Relaxed structures from a DFT study of these cases:
- the reaction Co* + PEt3(g) → Co(PEt3)* at the added Co atom (originally bonded to 4 Cl) on CoCl2(10-14) with one added CoCl2 unit
- the reaction Co(PEt3)* + 2 Cl* → CoCl2(PEt3)(g) at the added Co atom (originally bonded to 4 Cl) on CoCl2(10-14) with one added CoCl2 unit
- the reaction Co* + 2 Cl* → CoCl2(g) at the added Co atom (originally bonded to 4 Cl) on CoCl2(10-14) with one added CoCl2 unit
- the reaction Co* + 2 Cl* + PEt3(g) → CoCl2(PEt3)(g) at the added Co atom (originally bonded to 4 Cl) on CoCl2(10-14) with one added CoCl2 unit
- the etch reaction CoCl2(s) + PEt3(g) → CoCl2(PEt3)(g) of bulk CoCl2 (R-3m)
- the added Co atom (originally bonded to 4 Cl) carrying 1 PEt3 on CoCl2(10-14) with one added CoCl2 unit

They can include metastable forms and reference structures, such as a clean host or a free molecule. Learned potentials proposed many of the starting structures, and made any amorphous part.

A slab (C6Cl50Co25H15P, net moment 75 μB), relaxed in r2SCAN+rVV10 with the first 18 atoms held:
97
Lattice="12.6963 0 0 4.9352 11.6979 0 0 0 30" pbc="T T F"
Cl 12.586 0.162 6.004
Cl 2.826 2.115 6
Cl 5.766 4.064 6.002
Cl 8.706 6.013 6.003
Cl 11.646 7.96 6.004
Cl 14.584 9.909 6.005
Cl 7.898 0.851 6.411
Cl 10.836 2.801 6.411
Cl 13.774 4.753 6.413
Cl 4.016 6.702 6.414
Cl 6.955 8.65 6.414
Cl 9.894 10.598 6.411
Co 10.335 0.365 6.519
Co 13.272 2.317 6.518
Co 3.514 4.268 6.518
Co 6.454 6.216 6.52
Co 9.395 8.165 6.52
Co 12.332 10.114 6.519
Co 7.796 1.008 8.823
Co 10.732 2.956 8.817
Co 13.672 4.918 8.824
Co 3.908 6.865 8.841
Co 6.839 8.813 8.826
Co 9.792 10.757 8.82
Cl 10.198 0.57 8.857
Cl 5.414 1.411 8.877
Cl 13.138 2.529 8.852
Cl 8.348 3.36 8.87
Cl 3.378 4.482 8.856
Cl 11.289 5.307 8.861
Cl 6.308 6.432 8.858
Cl 14.232 7.271 8.904
Cl 9.246 8.378 8.853
Cl 4.453 9.215 8.903
Cl 12.198 10.323 8.856
Cl 7.405 11.162 8.871
Cl 0.022 0.006 11.306
Cl 7.738 1.105 11.264
Co 5.363 1.499 11.325
Cl 2.959 1.939 11.293
Cl 10.67 3.048 11.257
Co 8.286 3.457 11.313
Cl 5.884 3.884 11.32
Cl 13.608 4.993 11.267
Co 11.22 5.396 11.301
Cl 8.812 5.835 11.285
Cl 3.85 6.958 11.302
Cl 11.746 7.764 11.266
Cl 6.782 8.91 11.273
Co 4.39 9.319 11.35
Cl 9.732 10.848 11.261
Co 7.358 11.253 11.309
Co 14.155 7.351 11.362
Cl 14.702 9.71 11.468
Co 12.641 0.206 13.643
Co 2.881 2.155 13.625
Co 8.695 6.035 13.626
Co 11.617 8.023 13.591
Cl 5.274 1.643 13.742
Cl 8.21 3.599 13.727
Co 5.794 4.07 13.671
Cl 11.109 5.538 13.705
Cl 7.291 11.415 13.731
Cl 13.989 7.418 13.787
Cl 4.366 9.523 13.77
Co 14.585 9.796 13.938
Cl 12.256 10.19 13.947
Cl 10.32 0.556 13.996
Cl 13.305 2.37 14.131
Cl 3.539 4.292 14.193
Cl 6.455 6.233 14.182
Cl 9.38 8.179 14.176
H 10.545 3.466 15.956
H 5.05 10.9 16.249
Co 9.714 0.389 16.26
Cl 14.731 9.817 16.313
H 1.133 0.642 16.474
Cl 7.837 1.396 16.656
H 11.349 4.796 16.789
H 12.741 2.714 16.853
C 10.888 3.817 16.931
C 5.669 11.451 16.965
H 6.513 10.807 17.217
C 11.897 2.842 17.534
H 10.008 3.94 17.565
P 11.184 1.185 17.829
C 12.617 0.109 18.205
H 12.296 3.211 18.485
H 17.152 10.9 18.664
H 0.54 0.612 18.955
H 13.739 11.519 19.108
H 9.596 2.176 19.289
C 10.303 1.354 19.424
C 9.561 0.09 19.845
H 15.17 10.938 19.964
H 11.032 1.664 20.181
H 9.057 0.248 20.8

A slab (C6Cl50Co25H15P, net moment 75 μB), relaxed in r2SCAN+rVV10 with the first 18 atoms held:
97
Lattice="12.6963 0 0 4.9352 11.6979 0 0 0 30" pbc="T T F"
Cl 12.586 0.162 6.004
Cl 2.826 2.115 6
Cl 5.766 4.064 6.002
Cl 8.706 6.013 6.003
Cl 11.646 7.96 6.004
Cl 14.584 9.909 6.005
Cl 7.898 0.851 6.411
Cl 10.836 2.801 6.411
Cl 13.774 4.753 6.413
Cl 4.016 6.702 6.414
Cl 6.955 8.65 6.414
Cl 9.894 10.598 6.411
Co 10.335 0.365 6.519
Co 13.272 2.317 6.518
Co 3.514 4.268 6.518
Co 6.454 6.216 6.52
Co 9.395 8.165 6.52
Co 12.332 10.114 6.519
Co 7.798 1.007 8.821
Co 10.731 2.959 8.816
Co 13.67 4.921 8.825
Co 3.907 6.865 8.843
Co 6.838 8.811 8.827
Co 9.792 10.754 8.819
Cl 10.198 0.571 8.856
Cl 5.417 1.408 8.866
Cl 13.136 2.531 8.852
Cl 8.349 3.361 8.868
Cl 3.377 4.485 8.856
Cl 11.289 5.309 8.87
Cl 6.308 6.432 8.859
Cl 14.231 7.272 8.908
Cl 9.245 8.376 8.854
Cl 4.452 9.212 8.903
Cl 12.197 10.321 8.856
Cl 7.404 11.158 8.864
Cl 0.012 0.001 11.282
Cl 7.737 1.107 11.261
Co 5.364 1.5 11.311
Cl 2.966 1.94 11.251
Cl 10.667 3.048 11.258
Co 8.285 3.458 11.312
Cl 5.887 3.89 11.311
Cl 13.609 4.997 11.27
Co 11.223 5.391 11.318
Cl 8.817 5.836 11.292
Cl 3.848 6.96 11.308
Cl 11.741 7.757 11.281
Cl 6.78 8.914 11.278
Cl 9.725 10.848 11.259
Co 7.351 11.258 11.301
Co 14.153 7.354 11.368
Co 4.388 9.319 11.355
Cl 14.699 9.71 11.469
Co 12.617 0.241 13.611
Co 2.872 2.176 13.576
Co 8.693 6.039 13.63
Co 11.614 8.02 13.604
Cl 5.26 1.651 13.72
Cl 8.206 3.6 13.727
Co 5.791 4.073 13.663
Cl 11.104 5.53 13.737
Cl 7.267 11.452 13.727
Cl 13.988 7.423 13.797
Cl 4.36 9.554 13.778
Co 14.581 9.806 13.942
Cl 12.248 10.19 13.946
Cl 10.289 0.569 13.986
Cl 13.282 2.436 13.951
Cl 3.534 4.302 14.176
Cl 6.453 6.234 14.182
Cl 9.375 8.182 14.179
H 11.639 3.024 15.923
Co 9.535 0.406 16.224
H 4.955 11.26 16.249
H 0.935 1.087 16.305
Cl 14.711 9.855 16.319
Cl 7.618 1.354 16.569
C 0.609 0.228 16.891
C 11.385 3.166 16.975
H 10.447 3.732 16.981
H 12.634 4.903 17.235
H 6.434 11.371 17.193
P 10.935 1.523 17.647
H 13.451 3.394 17.609
C 12.499 3.92 17.691
C 12.485 0.661 18.101
H 12.282 4.071 18.75
H 17.115 11.483 18.68
H 13.068 1.304 18.767
H 9.306 2.564 19.016
C 10.121 1.872 19.247
H 8.842 0.123 19.269
C 9.567 0.618 19.917
H 10.828 2.394 19.9
H 15.29 11.6 20.157
H 9.062 0.877 20.848

A slab (C6Cl50Co25H15P, net moment 75 μB), relaxed in r2SCAN+rVV10 with the first 18 atoms held:
97
Lattice="12.6963 0 0 4.9352 11.6979 0 0 0 30" pbc="T T F"
Cl 12.586 0.162 6.004
Cl 2.826 2.115 6
Cl 5.766 4.064 6.002
Cl 8.706 6.013 6.003
Cl 11.646 7.96 6.004
Cl 14.584 9.909 6.005
Cl 7.898 0.851 6.411
Cl 10.836 2.801 6.411
Cl 13.774 4.753 6.413
Cl 4.016 6.702 6.414
Cl 6.955 8.65 6.414
Cl 9.894 10.598 6.411
Co 10.335 0.365 6.519
Co 13.272 2.317 6.518
Co 3.514 4.268 6.518
Co 6.454 6.216 6.52
Co 9.395 8.165 6.52
Co 12.332 10.114 6.519
Co 7.795 1.006 8.823
Co 10.73 2.956 8.816
Co 13.67 4.918 8.823
Co 3.908 6.864 8.841
Co 6.838 8.813 8.826
Co 9.791 10.755 8.821
Cl 10.196 0.57 8.856
Cl 5.413 1.408 8.875
Cl 13.136 2.53 8.852
Cl 8.345 3.358 8.869
Cl 3.378 4.483 8.856
Cl 11.286 5.306 8.861
Cl 6.308 6.432 8.859
Cl 14.232 7.271 8.902
Cl 9.245 8.377 8.854
Cl 4.453 9.213 8.903
Cl 12.196 10.322 8.856
Cl 7.405 11.16 8.872
Cl 0.017 0.005 11.284
Cl 7.737 1.104 11.265
Co 5.364 1.497 11.324
Cl 2.962 1.939 11.281
Cl 10.666 3.047 11.256
Co 8.282 3.456 11.313
Cl 5.881 3.884 11.316
Cl 13.606 4.994 11.263
Co 11.218 5.395 11.302
Cl 8.808 5.833 11.285
Cl 3.848 6.959 11.303
Cl 11.741 7.762 11.264
Cl 6.784 8.913 11.277
Cl 9.726 10.848 11.265
Co 7.354 11.255 11.311
Co 14.151 7.352 11.357
Co 4.393 9.317 11.355
Cl 14.704 9.714 11.465
Co 12.614 0.23 13.61
Co 2.866 2.158 13.611
Co 8.69 6.035 13.626
Co 11.612 8.019 13.589
Cl 5.266 1.646 13.738
Cl 8.202 3.595 13.73
Co 5.786 4.071 13.666
Cl 11.103 5.537 13.706
Cl 7.267 11.437 13.744
Cl 13.986 7.414 13.777
Cl 4.367 9.548 13.772
Co 14.581 9.796 13.932
Cl 12.252 10.186 13.944
Cl 10.306 0.559 14.031
Cl 13.28 2.401 14.049
Cl 3.529 4.29 14.189
Cl 6.449 6.232 14.178
Cl 9.374 8.179 14.173
H 10.425 3.422 15.95
Co 9.713 0.338 16.308
Cl 14.731 9.773 16.296
H 12.096 3.775 16.384
H 13.166 1.497 16.572
Cl 7.839 1.334 16.742
C 11.066 3.811 16.743
H 10.807 4.86 16.897
H 5.362 11.64 17.373
C 12.965 1.013 17.532
P 11.172 1.231 17.834
C 10.88 3.023 18.035
H 2.241 1.389 18.325
H 9.845 3.099 18.379
C 1.202 1.553 18.611
H 13.763 2.626 18.757
H 11.523 3.403 18.835
H 15.681 10.17 18.954
C 10.869 0.569 19.514
H 4.575 10.659 19.533
H 1.042 1.058 19.57
H 9.798 0.703 19.694
C 16.199 10.803 19.675
H 11.396 1.203 20.234
H 15.949 10.45 20.676

A slab (C6Cl50Co25H15P, net moment 73 μB), relaxed in r2SCAN+rVV10 with the first 18 atoms held:
97
Lattice="12.6963 0 0 4.9352 11.6979 0 0 0 30" pbc="T T F"
Cl 12.586 0.162 6.004
Cl 2.826 2.115 6
Cl 5.766 4.064 6.002
Cl 8.706 6.013 6.003
Cl 11.646 7.96 6.004
Cl 14.584 9.909 6.005
Cl 7.898 0.851 6.411
Cl 10.836 2.801 6.411
Cl 13.774 4.753 6.413
Cl 4.016 6.702 6.414
Cl 6.955 8.65 6.414
Cl 9.894 10.598 6.411
Co 10.335 0.365 6.519
Co 13.272 2.317 6.518
Co 3.514 4.268 6.518
Co 6.454 6.216 6.52
Co 9.395 8.165 6.52
Co 12.332 10.114 6.519
Co 7.797 1.006 8.823
Co 10.73 2.962 8.82
Co 13.664 4.921 8.825
Co 3.907 6.861 8.84
Co 6.847 8.81 8.823
Co 9.794 10.754 8.819
Cl 10.197 0.573 8.858
Cl 5.413 1.412 8.857
Cl 13.13 2.532 8.851
Cl 8.348 3.363 8.872
Cl 3.371 4.482 8.854
Cl 11.283 5.318 8.888
Cl 6.313 6.43 8.856
Cl 14.224 7.27 8.913
Cl 9.257 8.374 8.854
Cl 4.456 9.208 8.9
Cl 12.199 10.32 8.858
Cl 7.408 11.157 8.864
Cl 7.725 1.105 11.261
Co 5.345 1.516 11.29
Cl 2.939 1.945 11.256
Cl 10.666 3.048 11.263
Co 8.285 3.453 11.315
Cl 5.889 3.902 11.3
Cl 13.598 4.989 11.271
Co 11.22 5.396 11.336
Cl 8.82 5.841 11.318
Cl 3.856 6.937 11.291
Cl 6.809 8.905 11.262
Co 4.411 9.301 11.343
Cl 9.731 10.855 11.26
Co 7.353 11.257 11.306
Cl 4.957 11.687 11.3
Co 14.155 7.341 11.368
Cl 11.74 7.779 11.369
Cl 14.716 9.682 11.491
Co 12.612 0.174 13.642
Co 2.824 2.173 13.587
Co 5.776 4.076 13.648
Cl 5.225 1.663 13.682
Cl 8.197 3.584 13.726
Co 8.718 6.03 13.658
Co 11.681 7.971 13.715
Cl 4.473 9.448 13.746
Cl 7.28 11.441 13.737
Cl 11.108 5.488 13.764
Cl 14.003 7.347 13.79
Cl 10.285 0.405 13.975
Co 14.723 9.709 13.966
Cl 13.247 2.38 14.07
Cl 3.52 4.304 14.164
Cl 6.479 6.223 14.209
Cl 12.348 10.197 14.205
Cl 9.446 8.164 14.258
H 10.906 2.364 15.834
Co 13.813 11.354 15.907
H 17.287 10.924 16.03
Cl 7.344 1.145 16.248
Cl 14.863 9.43 16.304
H 12.924 0.887 16.359
H 9.457 2.926 16.63
C 10.426 2.457 16.811
C 4.932 11.615 16.804
H 5.862 11.208 17.206
H 11.426 4.284 17.338
P 10.041 0.764 17.378
C 11.29 3.285 17.757
C 11.641 0.039 17.897
H 12.283 2.853 17.888
H 16.354 10.758 18.324
H 12.004 0.676 18.711
H 10.832 3.397 18.741
H 12.721 10.969 18.723
H 8.385 1.681 18.823
C 9.158 0.926 18.97
C 13.476 11.307 19.434
H 14.223 10.519 19.534
H 9.873 1.306 19.706
H 12.993 11.437 20.403

A slab (C6Cl50Co25H15P, net moment 73 μB), relaxed in r2SCAN+rVV10 with the first 18 atoms held:
97
Lattice="12.6963 0 0 4.9352 11.6979 0 0 0 30" pbc="T T F"
Cl 12.586 0.162 6.004
Cl 2.826 2.115 6
Cl 5.766 4.064 6.002
Cl 8.706 6.013 6.003
Cl 11.646 7.96 6.004
Cl 14.584 9.909 6.005
Cl 7.898 0.851 6.411
Cl 10.836 2.801 6.411
Cl 13.774 4.753 6.413
Cl 4.016 6.702 6.414
Cl 6.955 8.65 6.414
Cl 9.894 10.598 6.411
Co 10.335 0.365 6.519
Co 13.272 2.317 6.518
Co 3.514 4.268 6.518
Co 6.454 6.216 6.52
Co 9.395 8.165 6.52
Co 12.332 10.114 6.519
Co 7.795 1.005 8.822
Co 10.732 2.952 8.82
Co 13.67 4.914 8.824
Co 3.911 6.863 8.842
Co 6.843 8.818 8.824
Co 9.789 10.76 8.819
Cl 10.198 0.568 8.858
Cl 5.409 1.413 8.864
Cl 13.135 2.525 8.853
Cl 8.349 3.359 8.863
Cl 3.375 4.48 8.855
Cl 11.288 5.307 8.87
Cl 6.311 6.433 8.856
Cl 14.232 7.269 8.908
Cl 9.251 8.38 8.852
Cl 4.457 9.214 8.912
Cl 12.197 10.322 8.857
Cl 7.402 11.167 8.882
Cl 7.73 1.106 11.258
Co 5.35 1.514 11.3
Cl 2.941 1.946 11.307
Cl 10.664 3.044 11.262
Co 8.28 3.456 11.302
Cl 5.876 3.896 11.295
Cl 13.601 4.985 11.267
Co 11.22 5.389 11.31
Cl 8.818 5.839 11.275
Cl 3.857 6.941 11.297
Cl 11.748 7.769 11.299
Cl 6.809 8.907 11.265
Cl 9.734 10.857 11.26
Co 7.354 11.26 11.328
Cl 0.017 0.005 11.357
Co 14.16 7.343 11.359
Co 4.422 9.307 11.361
Cl 14.733 9.692 11.498
Co 2.804 2.112 13.648
Co 5.75 4.066 13.643
Co 8.664 6.01 13.61
Co 11.63 7.954 13.632
Co 12.558 0.139 13.703
Cl 5.267 1.654 13.703
Cl 8.186 3.606 13.704
Cl 11.09 5.518 13.731
Cl 13.977 7.356 13.781
Cl 4.486 9.452 13.77
Cl 7.312 11.402 13.751
Co 14.715 9.707 13.962
Cl 12.299 10.189 13.998
Cl 9.373 8.171 14.14
Cl 10.251 0.382 14.21
Cl 13.25 2.271 14.247
Cl 3.497 4.251 14.2
Cl 6.427 6.226 14.167
H 10.198 11.582 15.811
Co 13.576 11.112 15.935
H 11.222 8.577 16.131
Cl 15.017 9.446 16.284
Cl 7.84 1.37 16.358
H 9.421 10.099 16.37
C 9.747 11.095 16.674
H 12.75 7.977 16.775
C 11.828 8.5 17.038
H 8.856 11.661 16.953
P 12.3 10.219 17.454
H 10.815 6.745 17.758
C 10.724 11.049 17.843
C 11.045 7.751 18.113
H 6.045 0.359 18.172
H 10.098 8.242 18.341
H 10.296 10.515 18.699
H 14.643 11.685 18.723
H 11.615 7.652 19.037
H 13.904 9.309 18.96
C 13.178 10.12 19.054
C 13.871 11.421 19.446
H 8.236 0.557 19.494
H 12.444 9.822 19.809
H 14.343 11.314 20.424

A slab (C6Cl50Co25H15P, net moment 73 μB), relaxed in r2SCAN+rVV10 with the first 18 atoms held:
97
Lattice="12.6963 0 0 4.9352 11.6979 0 0 0 30" pbc="T T F"
Cl 12.586 0.162 6.004
Cl 2.826 2.115 6
Cl 5.766 4.064 6.002
Cl 8.706 6.013 6.003
Cl 11.646 7.96 6.004
Cl 14.584 9.909 6.005
Cl 7.898 0.851 6.411
Cl 10.836 2.801 6.411
Cl 13.774 4.753 6.413
Cl 4.016 6.702 6.414
Cl 6.955 8.65 6.414
Cl 9.894 10.598 6.411
Co 10.335 0.365 6.519
Co 13.272 2.317 6.518
Co 3.514 4.268 6.518
Co 6.454 6.216 6.52
Co 9.395 8.165 6.52
Co 12.332 10.114 6.519
Co 7.797 1.004 8.822
Co 10.73 2.96 8.82
Co 13.664 4.921 8.823
Co 3.908 6.863 8.839
Co 6.846 8.811 8.824
Co 9.794 10.754 8.821
Cl 10.198 0.571 8.858
Cl 5.413 1.409 8.861
Cl 13.131 2.531 8.852
Cl 8.349 3.362 8.866
Cl 3.37 4.482 8.854
Cl 11.282 5.318 8.883
Cl 6.312 6.43 8.856
Cl 14.225 7.274 8.911
Cl 9.256 8.375 8.854
Cl 4.458 9.211 8.905
Cl 12.199 10.319 8.858
Cl 7.408 11.159 8.872
Cl 7.729 1.102 11.26
Co 5.349 1.512 11.297
Cl 2.943 1.94 11.268
Cl 10.664 3.047 11.261
Co 8.281 3.454 11.304
Cl 5.882 3.898 11.292
Cl 13.596 4.987 11.262
Co 11.216 5.397 11.328
Cl 8.818 5.843 11.309
Cl 3.856 6.938 11.289
Cl 6.81 8.902 11.264
Cl 9.734 10.852 11.263
Co 7.355 11.254 11.315
Cl 4.957 11.689 11.323
Co 14.156 7.342 11.359
Cl 11.743 7.783 11.361
Co 4.415 9.301 11.351
Cl 14.724 9.689 11.505
Co 2.841 2.165 13.6
Co 5.775 4.083 13.639
Co 8.719 6.035 13.649
Co 12.627 0.171 13.671
Cl 5.24 1.66 13.695
Cl 8.183 3.586 13.708
Co 11.684 7.965 13.708
Cl 7.292 11.426 13.746
Cl 11.105 5.49 13.752
Cl 14.003 7.33 13.772
Cl 4.48 9.44 13.758
Co 14.736 9.696 13.975
Cl 10.315 0.399 14.085
Cl 13.275 2.366 14.095
Cl 3.525 4.305 14.164
Cl 6.482 6.23 14.201
Cl 12.373 10.186 14.212
Cl 9.452 8.169 14.252
H 9.855 2.767 15.759
Co 13.826 11.272 15.974
H 17.246 10.928 16.069
Cl 7.379 1.081 16.326
H 11.516 2.74 16.35
Cl 14.858 9.323 16.303
H 12.742 0.908 16.489
C 10.489 2.986 16.617
H 10.448 4.06 16.803
C 17.567 11.592 16.874
H 5.855 11.252 17.201
P 9.93 0.409 17.695
C 10.008 2.231 17.851
C 16.574 11.52 18.027
H 8.994 2.541 18.109
H 16.475 10.487 18.369
H 10.653 2.436 18.712
H 11.995 0.417 18.874
H 7.986 0.217 19.029
H 13.902 10.462 19.109
C 13.942 11.553 19.174
C 9.565 0.302 20.523
H 9.599 1.389 20.606
H 15.504 11.612 20.698
H 13.861 11.63 21.327

A slab (C6Cl50Co25H15P, net moment 75 μB), relaxed in r2SCAN+rVV10 with the first 18 atoms held:
97
Lattice="12.6963 0 0 4.9352 11.6979 0 0 0 30" pbc="T T F"
Cl 12.586 0.162 6.004
Cl 2.826 2.115 6
Cl 5.766 4.064 6.002
Cl 8.706 6.013 6.003
Cl 11.646 7.96 6.004
Cl 14.584 9.909 6.005
Cl 7.898 0.851 6.411
Cl 10.836 2.801 6.411
Cl 13.774 4.753 6.413
Cl 4.016 6.702 6.414
Cl 6.955 8.65 6.414
Cl 9.894 10.598 6.411
Co 10.335 0.365 6.519
Co 13.272 2.317 6.518
Co 3.514 4.268 6.518
Co 6.454 6.216 6.52
Co 9.395 8.165 6.52
Co 12.332 10.114 6.519
Co 7.799 0.998 8.815
Cl 5.415 1.403 8.847
Co 10.731 2.966 8.82
Co 13.662 4.93 8.839
Co 3.897 6.87 8.841
Co 6.846 8.808 8.819
Co 9.802 10.742 8.816
Cl 10.199 0.572 8.855
Cl 13.132 2.541 8.852
Cl 8.348 3.353 8.863
Cl 3.365 4.492 8.856
Cl 11.287 5.326 8.9
Cl 6.305 6.43 8.854
Cl 14.211 7.281 8.935
Cl 9.259 8.366 8.855
Cl 4.454 9.213 8.893
Cl 12.204 10.31 8.859
Cl 7.418 11.156 8.851
Cl 0.044 0.004 11.254
Cl 7.725 1.09 11.254
Co 5.347 1.505 11.274
Cl 2.955 1.952 11.262
Cl 10.66 3.039 11.258
Co 8.277 3.432 11.304
Cl 5.871 3.884 11.273
Cl 13.598 5.003 11.295
Co 11.207 5.397 11.349
Cl 8.793 5.806 11.281
Cl 3.854 6.962 11.294
Cl 6.804 8.905 11.253
Co 4.418 9.32 11.338
Cl 9.74 10.85 11.251
Co 7.365 11.258 11.283
Co 14.15 7.374 11.393
Cl 11.75 7.756 11.504
Cl 14.728 9.732 11.49
Co 12.577 0.224 13.578
Co 2.805 2.15 13.595
Co 5.746 4.095 13.607
Co 8.658 6.032 13.607
Cl 5.247 1.645 13.689
Cl 8.14 3.568 13.726
Cl 7.284 11.434 13.695
Cl 11.029 5.408 13.773
Cl 14.101 7.462 13.804
Cl 4.474 9.497 13.761
Co 14.762 9.845 13.949
Cl 10.332 0.463 13.973
Co 11.651 7.761 13.967
Cl 9.32 8.188 14.032
Cl 13.272 2.353 14.167
Cl 3.512 4.274 14.188
Cl 6.422 6.23 14.176
Cl 12.276 10.193 14.153
H 9.663 10.965 15.729
H 6.815 1.393 15.98
H 8.494 1.018 16.344
Co 12.665 9.621 16.349
Cl 11.76 7.581 16.382
Cl 14.89 9.729 16.363
H 4.551 0.796 16.594
H 8.181 11.308 16.61
C 9.264 11.425 16.635
C 7.597 1.505 16.732
H 7.816 2.569 16.832
H 9.569 9.717 17.926
C 9.835 10.778 17.891
P 11.659 10.839 17.989
C 7.186 0.914 18.079
H 6.34 1.456 18.515
H 8.012 0.987 18.791
H 9.435 11.247 18.797
H 13.945 9.284 19.249
H 11.481 9.202 19.706
C 12 10.164 19.656
C 13.486 9.982 19.95
H 14.032 10.924 19.878
H 11.526 10.824 20.39
H 13.63 9.593 20.959
